## Nb3MoSe8 [Pm]
r2SCAN+rVV10 results
volume per atom: 21.9 Å³ per atom